Calculated properties

With PET-OMat-S (machine-learned potential), we obtain for a Pb-on-In substitution in cubic Ti2NbIn (Fm-3m, no. 225) (1 out of 8) a substitution energy of 0.34 eV.
With r2SCAN, we obtain for Sn substituting for Cu in Cu2CdSiS4 (Pmn21) (1 in 8) (remark: doubtful: the cells may be in different spin or electronic states, so their differences needn't come from the stated change) a substitution energy of 2.82 eV.
With SCAN+rVV10, we obtain for a Ba-on-Cs substitution in tetragonal Cs2PdH2 (I4/mmm, no. 139) (1 out of 10) (remark: doubtful: it includes the strain energy of another functional's geometry) a substitution energy of -0.39 eV.
With SG4, we obtain for Zn substituting for Cu (5-fold site) in LaCu2SnSb (Cmme) (1 in 12) (remark: doubtful: it includes the strain energy of another functional's geometry) a substitution energy of 0.56 eV.
Calculations on a Mo-on-Ti substitution (site 4 of 4) in monoclinic HfTi7N8 (C2/m, no. 12) (1 out of 21) with PBEsol (remark: doubtful) yield a substitution energy of 2.95 eV.
Calculations on a Mo-on-Fe substitution in monoclinic FeCo2AlC (P2/m, no. 10) (1 out of 6) with LDA (remark: doubtful: it includes the strain energy of another functional's geometry) yield a substitution energy of 1.08 eV.
Calculations on a Si-on-Al substitution in orthorhombic Ga3AlPAs3 (Pmm2, no. 25) (1 out of 4) with r²SCAN+SOC yield a substitution energy of 2.28 eV.
With r2SCAN, we obtain for a Zn-on-Pt substitution in B20 PtAl (P213, no. 198) (1 out of 16) (remark: doubtful: it includes the strain energy of another functional's geometry) a substitution energy of 1.82 eV.
With SevenNet-0 (machine-learned potential), we obtain for a N-on-O substitution (site 1 of 3) in orthorhombic SrCaAl4O8 (Imm2, no. 44) (1 out of 24) a substitution energy of 5.26 eV.
With LDA, we obtain for a P-on-O substitution in cubic Li2O (Fm-3m, no. 225) (1 out of 16) (remark: doubtful: it includes the strain energy of another functional's geometry) a substitution energy of 8.10 eV.
With HSE06, we obtain for a Cl-on-Te substitution (site 2 of 2) in rhombohedral Zn4S3Te (R3m, no. 160) (1 out of 6) a substitution energy of 0.54 eV.
With r²SCAN+rVV10+SOC, we obtain for S substituting for Se (3-fold site) in In2ZrSe3 (P21/m) (1 in 12) a substitution energy of -0.44 eV.
With HSE06, we obtain for Mg substituting for Al in B2 IrAl (Pm-3m) (1 in 16) a substitution energy of 0.23 eV.
Calculations on a Hg-on-Al substitution in orthorhombic LiAlSi2O6 (C222, no. 21) (1 out of 4) with MS1 (remark: doubtful: it includes the strain energy of another functional's geometry) yield a substitution energy of 9.65 eV.
With LDA, we obtain for a Cr-on-Mo substitution in tetragonal Ti2MoSi2 (P4/mbm, no. 127) (1 out of 6) (remark: doubtful: it includes the strain energy of another functional's geometry) a substitution energy of 0.68 eV.
With HSE06+D3(BJ), we obtain for As substituting for Se (next to 3 Ta) in TaMoS3Se (P3m1) (1 in 6) (remark: doubtful: it includes the strain energy of another functional's geometry) a substitution energy of 1.91 eV.
With HSE06, we obtain for an O-on-S substitution in tetragonal AgCd2TlS4 (I-42m, no. 121) (1 out of 16) (remark: doubtful: it includes the strain energy of another functional's geometry) a substitution energy of 0.02 eV.
Calculations on S substituting for Te (site 1 of 4) in HfZrTa2Te8 (P-3m1) (1 in 24) with optB88-vdW (remark: doubtful: it includes the strain energy of another functional's geometry) yield a substitution energy of -1.14 eV.
Calculations on a Si-on-Sn substitution (site 2 of 2) in orthorhombic FeSn2 (Fmmm, no. 69) (1 out of 24) with PBEsol yield a substitution energy of 0.22 eV.
Calculations on Co substituting for Ni in Rb2NiAs2 (C2/c) (1 in 6) with MACE-MPA-0 (machine-learned potential) yield a substitution energy of 0.63 eV.
Calculations on a Pb-on-Bi substitution in cubic Ti6ZnBi (Pm-3, no. 200) (1 out of 4) with PBEsol yield a substitution energy of 0.18 eV.
With PET-MAD-S 1.6 (machine-learned potential), we obtain for Be substituting for N (site 1 of 2) in IrN2 (P21/c) (1 in 24) a substitution energy of 1.14 eV.
Calculations on a Sb-on-Se substitution in monoclinic Cs2AgNbSe4 (C2/c, no. 15) (1 out of 16) with r2SCAN yield a substitution energy of 2.42 eV.
Calculations on a Mn-on-Sn substitution (next to 1 Ge and 3 Sn) in trigonal Sn5Ge7 (P3, no. 143) (1 out of 15) with HSE06 yield a substitution energy of 1.23 eV.